Compound  Symmetry  Theory  Remark  Alloy formation enthalpy from the R3 parent compounds Sc3AlO6 and Ga3AlO6 [meV per atom]
rhombohedral ordered ScGa0.5Al0.5O3  R3  WC  doubtful: it includes the strain energy of another functional's geometry  8.954